According to B2GP-PLYP-D3(BJ)//ωB97X-D3(BJ), the gas-phase dissociation MeCpH → MeCp + H (parent molecule: 1-methylcyclopentadiene) (remark: not checked against measurements) has an energy required to break the bond at T = 0 K of 3.35 eV.
According to B2GP-PLYP-D3(BJ)//ωB97X-D3(BJ), the gas-phase dissociation MoCp(allyl)(CO) → MoCp(CO) + allyl (remark: not checked against measurements; a ground state's spin is unsure; spin-contaminated) has an energy required to break the bond at T = 0 K of 3.62 eV.
At the ωB97M-V//ωB97X-D3(BJ) level, the gas-phase dissociation ZnMe(CH2SiMe3) → ZnMe + CH2SiMe3 (remark: not checked against measurements) shows an energy required to break the bond at T = 0 K of 3.21 eV.
At the PBE0-D3(BJ)//ωB97X-D3(BJ) level, loss of the allyl radical from gaseous Fe(C3H5) (remark: not checked against measurements; a ground state's spin is unsure) shows an energy required to break the bond at T = 0 K of 1.44 eV.
According to B2GP-PLYP-D3(BJ)//ωB97X-D3(BJ), the loss of CO from RhBr(CO)$_{3}$ to give RhBr(CO)$_{2}$ in the gas phase (remark: not checked against measurements) has an energy required to break the bond at T = 0 K of 1.46 eV.
At the r2SCAN-D4//ωB97X-D3(BJ) level, the gas-phase dissociation B(allyl)Me2 → B(allyl)Me + CH3 (remark: not checked against measurements) shows an energy required to break the bond at T = 0 K of 3.24 eV.
At the B2GP-PLYP-D3(BJ)//ωB97X-D3(BJ) level, the gas-phase dissociation NbFCl3 → NbCl3 + F (remark: not checked against measurements) shows an energy required to break the bond at T = 0 K of 5.60 eV.
According to PBE0-D3(BJ)//ωB97X-D3(BJ), the gas-phase dissociation MeCH=NH → CH3CNH + H (parent molecule: ethanimine) (remark: not checked against measurements) has an energy required to break the bond at T = 0 K of 3.89 eV.
At the B2GP-PLYP-D3(BJ)//ωB97X-D3(BJ) level, the gas-phase dissociation AlH3(NHMe2) → AlH2(NHMe2) + H (remark: not checked against measurements) shows an energy required to break the bond at T = 0 K of 3.68 eV.
At the B2GP-PLYP-D3(BJ)//ωB97X-D3(BJ) level, the gas-phase dissociation AlH(NMe2)2 → Al(NMe2)2 + H (remark: not checked against measurements) shows an energy required to break the bond at T = 0 K of 3.64 eV.
According to CCSD(T)//ωB97X-D3(BJ), the gas-phase dissociation Hf(NH2)2(NMe2) → Hf(NH2)2 + NMe2 (remark: not checked against measurements; the spin-orbit correction may lower a closed shell slightly too much) has an energy required to break the bond at T = 0 K of 3.73 eV.
According to ωB97M-V//ωB97X-D3(BJ), the gas-phase dissociation TeMe(SH) → TeMe + SH (remark: not checked against measurements) has an energy required to break the bond at T = 0 K of 2.17 eV.
At the r2SCAN-D4//ωB97X-D3(BJ) level, gas-phase OsOCl$_{2}$ fragmenting into OsCl$_{2}$ and atomic oxygen (remark: not checked against measurements) shows an energy required to break the bond at T = 0 K of 6.22 eV.
At the B2GP-PLYP-D3(BJ)//ωB97X-D3(BJ) level, the gas-phase dissociation Ta(NtBu)(NH2)2 → Ta(NtBu)(NH2) + NH2 (remark: not checked against measurements; spin-contaminated) shows an energy required to break the bond at T = 0 K of 4.57 eV.
According to PBE0-D3(BJ)//ωB97X-D3(BJ), the gas-phase dissociation NbO(OMe) → NbO + OCH3 (remark: not checked against measurements) has an energy required to break the bond at T = 0 K of 3.97 eV.
According to CCSD(T)//ωB97X-D3(BJ), the loss of C$_{2}$H$_{4}$ from Mo(C$_{2}$H$_{4}$)(CO) to give Mo(CO) in the gas phase (remark: not checked against measurements; a ground state's spin is unsure) has an energy required to break the bond at T = 0 K of 1.54 eV.
According to ωB97M-V//ωB97X-D3(BJ), the gas-phase dissociation Si(NMe2)3(OMe) → Si(NMe2)3 + OCH3 (remark: not checked against measurements) has an energy required to break the bond at T = 0 K of 5.23 eV.
According to PBE0-D3(BJ)//ωB97X-D3(BJ), gas-phase ClO$_{2}$ fragmenting into ClO and atomic oxygen (remark: not checked against measurements) has an energy required to break the bond at T = 0 K of 2.57 eV.
According to ωB97M-V//ωB97X-D3(BJ), the gas-phase dissociation Si(OH)(OtBu) → Si(OH) + OtBu (remark: not checked against measurements) has an energy required to break the bond at T = 0 K of 4.90 eV.
At the r2SCAN-D4//ωB97X-D3(BJ) level, bond scission in a free Mo(CO)(N2) molecule to form Mo(N2) and CO (remark: not checked against measurements; a ground state's spin is unsure; a ligand is only loosely held, with no true bond) shows an energy required to break the bond at T = 0 K of 1.65 eV.
According to ωB97M-V//ωB97X-D3(BJ), gas-phase PbCl$_{4}$ fragmenting into PbCl$_{3}$ and atomic chlorine (remark: not checked against measurements) has an energy required to break the bond at T = 0 K of 2.59 eV.
According to r2SCAN-D4//ωB97X-D3(BJ), gas-phase GeHF$_{3}$ fragmenting into GeHF$_{2}$ and atomic fluorine (remark: not checked against measurements) has an energy required to break the bond at T = 0 K of 5.36 eV.
According to r2SCAN-D4//ωB97X-D3(BJ), the gas-phase dissociation MoCl(PMe3) → Mo(PMe3) + Cl (remark: not checked against measurements; a ground state's spin is unsure) has an energy required to break the bond at T = 0 K of 5.02 eV.
At the CCSD(T)//ωB97X-D3(BJ) level, gas-phase SnOCl fragmenting into SnCl and atomic oxygen (remark: not checked against measurements) shows an energy required to break the bond at T = 0 K of 3.34 eV.
At the r2SCAN-D4//ωB97X-D3(BJ) level, gas-phase SiF$_{3}$(SH) fragmenting into SiF$_{2}$(SH) and atomic fluorine (remark: not checked against measurements) shows an energy required to break the bond at T = 0 K of 6.68 eV.
At the PBE0-D3(BJ)//ωB97X-D3(BJ) level, the gas-phase dissociation BH3(NHMe2) → BH2(NHMe2) + H (remark: not checked against measurements) shows an energy required to break the bond at T = 0 K of 4.14 eV.
At the r2SCAN-D4//ωB97X-D3(BJ) level, the gas-phase dissociation CuCl(py) → CuCl + pyridine (py: pyridine) (remark: not checked against measurements) shows an energy required to break the bond at T = 0 K of 2.20 eV.
At the PBE0-D3(BJ)//ωB97X-D3(BJ) level, the gas-phase dissociation Ir(C5Me5)(CO)2 → Ir(C5Me5)(CO) + CO (remark: not checked against measurements; a ground state's spin is unsure) shows an energy required to break the bond at T = 0 K of 3.02 eV.
At the CCSD(T)//ωB97X-D3(BJ) level, the gas-phase dissociation CBr2I2 → CBrI2 + Br (remark: not checked against measurements) shows an energy required to break the bond at T = 0 K of 2.18 eV.
At the PBE0-D3(BJ)//ωB97X-D3(BJ) level, the gas-phase dissociation SnMeBr3 → SnMeBr2 + Br (remark: not checked against measurements) shows an energy required to break the bond at T = 0 K of 3.17 eV.
At the PBE0-D3(BJ)//ωB97X-D3(BJ) level, the gas-phase dissociation Rh(hfac)(CO) → Rh(CO) + hfac (hfac: hexafluoroacetylacetonato) (remark: not checked against measurements) shows an energy required to break the bond at T = 0 K of 3.67 eV.
At the ωB97M-V//ωB97X-D3(BJ) level, the gas-phase dissociation CuCl(NCMe) → Cu(NCMe) + Cl (NCMe: acetonitrile) (remark: not checked against measurements) shows an energy required to break the bond at T = 0 K of 5.12 eV.